{"formula": "C substituting for Si at the Σ11 (113)[1-10] symmetric tilt grain boundary in fluorite CoSi2", "case": "1.07 solute atoms per nm²", "xc": "DFT-r2SCAN", "shortest C-Si distance [Å]": 1.88, "shortest C-Co distance [Å]": 2.13, "expansion normal to the boundary, relative to the clean one [Å]": -0.06}
{"formula": "La,Gd-codoped m-ZrO₂ (P21/c), 3.12% La and 3.12% Gd per cation site, compensating V_O on 1.56% of O sites", "case": "stress-free, one quasi-random Zr30LaGdO63 cell", "xc": "DFT-PBEsol", "remark": "not checked against measurements", "shortest edge of the pseudocubic cell [Å]": 5.152, "middle edge of the pseudocubic cell [Å]": 5.237, "longest edge of the pseudocubic cell [Å]": 5.315}
{"formula": "TiSi2", "sg": "Fddd", "case": "H migration by the interstitial mechanism, no tunneling, with a the shortest axis and c the longest, in the slowest direction, along [100]", "xc": "RPBE + harmonic transition-state theory on rescaled r2SCAN geometries and vibrations", "remark": "not checked against measurements", "log10 of the diffusivity in m²/s (100 °C)": -11.9, "log10 of the diffusivity in m²/s (400 °C)": -9.5, "log10 of the diffusivity in m²/s (800 °C)": -8.4, "activation energy of diffusion (Arrhenius slope at 400 °C) [eV]": 0.40, "log10 of the diffusion prefactor D0 in m²/s (400 °C)": -6.5}
{"formula": "non-crystalline Ga-Zn oxide of metal composition Ga:Zn = 1:2", "case": "O atom (bonded to 2 Ga and 1 Zn; 3.17 Å from the defect) at interstitial H (charge +1; as a hydroxyl; nearest metals Zn at 2.3 Å, Zn at 2.4 Å, Ga at 2.5 Å, Zn at 2.5 Å and Zn at 2.6 Å)", "xc": "LAK on r2SCAN geometries", "remark": "such values missed their lab check; a learned potential made the glass", "quadrupole coupling C_Q of ¹⁷O [MHz]": 5.42}
{"formula": "clean Ru(0001) surface", "case": "reaction BuNH2 → C4H10N* + H* (by N-H scission; BuNH2 = butylamine), 1.01 nm² cell", "xc": "RPBE//r2SCAN+rVV10", "remark": "not checked against measurements", "reaction energy (from the separated reactants to the adsorbed products) [eV]": -0.34}
{"formula": "GaN", "case": "Mo_Ga defect, net spin 1 μB at charge +2 and 2 μB at charge +1", "xc": "DFT-HSE06", "remark": "such energies were too low in their lab check", "vertical emission energy if radiative (electron capture at charge +2) [eV]": 1.32, "vertical photoionization energy (electron release from charge +1) [eV]": 2.58, "vertical emission energy if radiative (hole capture at charge +1) [eV]": 0.63, "vertical photoionization energy (hole release from charge +2) [eV]": 1.89}
{"formula": "4H-SiC", "sg": "P63mc", "case": "vacancy of C next to interstitial H, 4H polytype, charge +3, on the C site with 4 Si at 1.89 Å", "xc": "DFT-r2SCAN", "remark": "the vacancy's electrons may be shared out unevenly", "Bader charge of Si (one atom 3.1 Å from the defect's centre) [e]": 2.75, "Bader charge of C (mean over 3 atoms 3.2 Å from the defect's centre) [e]": -2.71}
{"formula": "OsSi", "sg": "Pm-3m", "case": "interstitial C", "xc": "DFT-PBEsol", "remark": "not checked against measurements", "formation energy relative to that of C's most stable site (extreme Os-rich limit, where a native defect costs no energy) [eV]": 1.41, "formation energy relative to that of C's most stable site (extreme Si-rich limit, where a native defect costs no energy) [eV]": 1.11, "formation energy relative to that of C's most stable site (chemical potentials midway between their two extremes) [eV]": 0.26}
{"formula": "InN", "case": "Mg_In defect, charge -1", "xc": "DFT-r2SCAN", "on-site force constant of Mg (softest direction) [eV/Å²]": 9.6, "on-site force constant of Mg (intermediate direction) [eV/Å²]": 10.2, "on-site force constant of Mg (stiffest direction) [eV/Å²]": 10.2}
{"formula": "bixbyite In₂O₃", "case": "Ga_In defect, S6-symmetric In site, charge +2, no free-carrier scattering, 1e20 defects/cm³", "xc": "HSE06 (partly with r2SCAN force constants) + T-matrix and Boltzmann transport", "remark": "the same calculation in r2SCAN missed its lab check on dopants that give free carriers; the defect's scattering is probably a little low; rough, as an atom is too loosely held to be harmonic", "reduction of the lattice thermal conductivity at 300 K [%]": 28, "added thermal resistivity at 300 K [m K/kW]": 31}
{"formula": "amorphous InGaZnO₄ (a-InGaZnO₄)", "case": "Zn atom (bonded to 4 O; 3.46 Å from the defect) at an O vacancy holding one H (charge -1; as H on metal; the missing O was bonded to 3 In and 1 Ga; nearest metals In at 1.6 Å, In at 1.8 Å, In at 2.2 Å, Zn at 3.5 Å and Ga at 3.6 Å)", "xc": "LAK on r2SCAN geometries", "remark": "such values missed their lab check; a learned potential made the glass; metals trap two of the electrons, and in HSE06 such forms are almost never as stable as charge +1", "quadrupole coupling C_Q of ⁶⁷Zn [MHz]": -14.4}
{"formula": "a-Al₂O₃/a-InGaZnO₄ stack", "case": "O vacancy with added N (charge -1; 2.6 Å into the amorphous Al2O3 from the interface; nearest its centre are N at 0.0 Å, Al at 1.8 Å and Al at 1.9 Å) in a stack", "xc": "PBEsol on HSE06 geometries", "remark": "atoms' shifts narrowly missed their lab check; one small model of the interface; includes a wider rearrangement of the stack", "initial-state O 1s binding-energy shift caused by the defect (one atom 3.2 Å from the defect's centre, the higher in value of 2 sorts there) [eV]": 0.43, "initial-state Al 2p binding-energy shift caused by the defect (one atom 3.2 Å from the defect's centre) [eV]": -0.23, "initial-state O 1s binding-energy shift caused by the defect (one atom 3.7 Å from the defect's centre) [eV]": 0.24}